amorphous HfO2 on amorphous In2O3, O atom (bonded to 1 Hf at 2.09 Å and 3 In at 2.22 to 2.39 Å; 2.3 Å from the defect's centre; 2.1 Å into the amorphous In2O3 from the interface) at an O vacancy (charge +2; 2.6 Å into the amorphous In2O3 from the interface) in a stack by r2SCAN ΔSCF on HSE06 geometries (remark: atoms' shifts narrowly missed their lab check; one small model of the interface; includes a wider rearrangement of the stack) => defect-induced shift in the O 1s binding energy of the same atom 0.32 eV
reaction Ni(iPr-dad)2* → Ni(CH3CH(CH3)NCHCHNC(CH3)CH3)(iPr-dad)* + H* on Ni/Si-terminated NiSi(111) precovered with 7.8 Ni per nm², 1.54 nm² cell, iPr-dad: 1,4-diisopropyl-1,4-diazabutadiene by harmonic transition-state theory on optB88-vdW//rev-vdW-DF2 (remark: the same calculation in rev-vdW-DF2 missed its lab check on clean surfaces' barriers; the barrier may be too high, as the path starts above the reactants' lowest state; may be too fast, as any rise to the separated fragments isn't counted) => log10(k_f/s⁻¹) at 200 °C 2.8, log10(k_f/s⁻¹) at 300 °C 4.6, log10(k_f/s⁻¹) at 400 °C 5.9, reactive sticking coefficient at 300 °C (log10) 0.0